First-principles data

Compound  Symmetry  System  Functional  Remark  Result
(21-31) twin boundary in hcp Ru with F solute  -  one solute per 0.93 nm² of boundary area  PBEsol  only its sign in r2SCAN was checked against measurements  Rice-Wang change in the work of separation per solute atom (negative if embrittling) (solute at its most stable site on either fracture surface) -3.64 eV
O vacancy near an interface of the HfO2/SiO2/Si(001) stack  -  0.3 Å into the Si from interface 1, the upper (001) face of Si against SiO2, total charge 0, reaction: Si-Si + H2O → Si-OH + H-Si  HISS + transition-state theory with a kT/h prefactor  one path at one site in one model; the molecule starts bonded to another atom; not checked against measurements  log10 of the zero-point-corrected forward rate per second (at 125 °C) -29.8; log10 of the zero-point-corrected forward rate per second (at 400 °C) -12.1
aluminium  Fm-3m  vacancy-mediated migration of lithium, occupying the Al lattice site, associated with a missing Al atom  RPBE on r2SCAN geometries  not checked against measurements  migration barrier (in all three dimensions) 0.65 eV; top of the highest hop in which the guest moves (above the lowest guest-vacancy pair) 0.52 eV; solute-vacancy binding energy (positive if they attract) -0.04 eV
Li+V co-substituted rocksalt AlN (cation-site fractions: 8.33% Li, 8.33% V)  -  unstressed, disorder represented by a single Al40Li4V4N48 quasirandom cell  PBEsol  not checked against measurements  lattice constant a 4.059 Å
(001)-oriented fluorinated monoclinic HfO2 with 7.6 bridging F per nm²  -  recoil ejection of Hf from the surface, kick 50° from the outward normal at a random open azimuth to the Hf atom, which has 4 Hf-O and 2 Hf-F bonds to the surface and lies 1.13 Å below the highest atom, 1.06 nm² cell at 0 K, one trajectory after a recoil of 36.23 eV, the departing fragment being the kicked atoms with any ligands that hung on them, less any that have broken away  r2SCAN molecular dynamics  may be off, as the trajectory didn't conserve energy well  rise of the departing fragment (at 13.06 fs) 0.52 Å; rise of the departing fragment (at 25.58 fs) 1.01 Å; rise of the departing fragment (at 39.04 fs) 1.52 Å; rise of the departing fragment (at 53.55 fs) 2.01 Å; rise of the departing fragment (at 71.32 fs) 2.53 Å; rise of the departing fragment (at 92.56 fs) 3.02 Å
Dy2O3  Ia-3  Li on Dy's site, on the 8a site with 6 O neighbours at a mean 2.28 Å, with the pure elements as reservoirs  rev-vdW-DF2 with HSE06 band edges  the guest's 4f shell is frozen; not checked against measurements  formation energy with Fermi level in mid gap 6.00 eV; most stable charge with Fermi level in mid gap -2 e
amorphous Ga-Zn oxide (Ga:Zn = 1:1)  -  Zn atom (bonded to 4 O; 3.65 Å from the defect) (the lower in coupling of 2 such) at interstitial H (charge +1; as a hydroxyl; nearest metals Ga at 2.4 Å, Zn at 2.4 Å, Ga at 3.0 Å, Zn at 3.1 Å and Zn at 3.5 Å)  HSE06 on r2SCAN geometries  such values missed their lab check; a learned potential made the glass  quadrupole coupling C_Q of ⁶⁷Zn -32.8 MHz
Ge(100)-(2×1), with one I on each dimer atom  -  etch step (*Ge)2(*GeI)GeI + H(g) → Ge-H-Ge, with the radical bridging the two atoms whose bond has parted (H• breaking the Ge-Ge back bond), 1.28 nm² cell  r2SCAN+rVV10  not checked against measurements; a structure isn't fully relaxed; its electronic state is in doubt  reaction energy (from the separated reactants to the product) -1.12 eV